Compound; Space group; Case; Theory; Remark; Result
indium gallium oxide (amorphous, 1 In per 5 Ga); -; "H atom (of a hydroxyl; nearest O at 0.965 and 2.31 Å; its O has Ga at 1.94 Å (which has 5 O), In at 2.18 Å (5 O)) at interstitial H (charge -1; as a hydroxyl; nearest metals Ga at 2.4 Å, Ga at 2.7 Å, In at 2.7 Å, Ga at 2.9 Å and Ga at 3.6 Å)"; LAK on r²SCAN geometries; "such values missed their lab check, which had only other elements; a learned potential made the glass; metals trap two of the electrons, and in HSE06 such forms are almost never as stable as charge +1; includes a lasting rearrangement of the glass"; "²H C_Q 0.304 MHz; EFG asymmetry parameter η 0.06"
gas-phase dissociative electron attachment e⁻ + Cu(vtms) → Cu⁻ + SiMe3(vinyl); -; vtms: vinyltrimethylsilane; CCSD(T)//ωB97X-D3(BJ); not checked against measurements; thermodynamic threshold energy at 0 K -0.70 eV
NH2/NH-terminated amorphous Si3N4 (4.3 NH2/nm², 4.3 NH/nm²); -; "reaction MoF6 → MoF5* + F* at a full inhibitor layer of acetic acid (bound by AcOH + NH2* → C2H3O2* + NH3; 4.3 per nm²), 1.16 nm² periodic slab, gas held at 10 Pa"; transition-state theory on rev-vdW-DF2//r²SCAN+rVV10; "not checked against measurements; from a constrained structure, not a true saddle; its edge-sharing tetrahedra may be unusually reactive; one patch of a glass that a learned potential made; the product can fall back, so it assumes a further step that takes 1 s; the slab has a lower form; with estimated vibrations"; "log10(r_net / s⁻¹) per site at 250 °C, competing reactions neglected -6.9; log10(r_net / s⁻¹) per site at 400 °C, competing reactions neglected -8.4; log10(r_net / s⁻¹) per site at 550 °C, competing reactions neglected -9.3"
amorphous Ga-Zn oxide (Ga:Zn = 2:1); -; O atom (bonded to 3 Ga at 1.86 to 1.92 Å), defect-free, quenched sample 2; r²SCAN; "such values missed their lab check; a learned potential made the glass"; "NQCC C_Q for ¹⁷O 5.22 MHz; EFG asymmetry parameter η 0.60"
bare a-InGaZnO4; -; F atom (bonded to 2 Zn of the surface) of reacted F2 (split into F (on Ga and Zn) and F (on Zn)), 0.86 nm⁻² coverage; HSE06 ΔSCF on r²SCAN+rVV10 geometries; "not checked against measurements; one small patch, and a learned potential made the glass; other products may be lower"; F 1s binding energy minus that of F bonded to F in gaseous F2 -6.60 eV
a-In–Ga–Zn–O with cation ratio In:Ga:Zn = 3:1:2; -; "Ga atom (with a share of the trapped electrons; neighbours O at 1.88, 1.89 and 1.94 Å; nearest metal Zn at 2.75 Å; 1.46 Å from the defect) at an O vacancy (charge 0; the missing O was bonded to 2 In, 1 Ga and 1 Zn; nearest metals Ga at 1.5 Å, In at 1.9 Å, Zn at 2.0 Å, In at 2.6 Å and Ga at 3.0 Å)"; HSE06 ΔSCF on r²SCAN geometries; "not checked against measurements; a learned potential made the glass"; Ga 2p core-level shift (CLS) from the mean Ga binding energy in the pristine film -0.55 eV
gas-phase reaction MoO2Br2 + SiH3OH → MoO(OSiH3)(OH)Br2; -; "second reactant: a molecular model of a lone silanol, in its smallest model; surface modeled: silica"; PBE0-D3(BJ)//ωB97X-D3(BJ); not checked against measurements; 298 K reaction enthalpy -20.4 kJ mol⁻¹
CH3C(CH2)(CH3)N* dissociation to CH3C(CH2)CH3* + N* at the (110) surface of molybdenum; -; -; harmonic transition-state theory on optB88-vdW//rev-vdW-DF2; the same calculation in rev-vdW-DF2 missed its lab check on barriers; "log10 of the rate constant of the forward reaction in s⁻¹ at 200 °C 6.8; log10 of the rate constant of the forward reaction in s⁻¹ at 300 °C 7.9; log10 of the rate constant of the forward reaction in s⁻¹ at 400 °C 8.8; log10 of the reverse rate constant in s⁻¹ at 300 °C, per site at unit coverages 3.6"
CH3C(C)CH* dissociation into CH3CC* and CH* on W(110); -; -; rev-vdW-DF2; -; "carbon–carbon distance in the transition structure (bond being broken) 1.84 Å; magnitude of the imaginary frequency at the transition state in the rigid-slab approximation 363 cm^-1; transition-state net Bader charge of the adsorbate -1.95 e; zero-point energy contribution to the forward activation barrier -0.05 eV"
Al2Lu; Fd-3m; randomly placed Lu vacancies, 5.9 per 100 lattice sites, or 18% of the Lu sites; GGA-PBEsol; -; "typical Lu–Lu nearest-neighbor distance 3.34 Å; typical dNN(Lu→Al) 3.12 Å; typical Al–Al nearest-neighbor distance 2.68 Å"
α-quartz silica; P3_221, #154; C_Si, charge 0, C2 symmetry, local vibrational mode: the 5th highest of 6, in a phonon gap; r²SCAN; its lab check passed, but had no case like this; "harmonic vibrational wavenumber 925 cm^-1; harmonic frequency with ¹³C substituted for ¹²C at the defect C atom 917 cm^-1"
wurtzite ZnO; P63mc; Mg on Zn's site next to a vacancy of Zn, charge +1, spin 3/2, about Cs symmetry, nucleus: O with 2 Zn at 1.91 Å and 1 Mg at 1.92 Å, 3.44 Å from the atom with the most spin; HSE06; -; p-orbital spin population in the atom's PAW sphere 0.114 electrons